Calculated properties

[SevenNet-l3i5 (machine-learned potential)] BeCuP in P63mc: volume = 14 Å³ per atom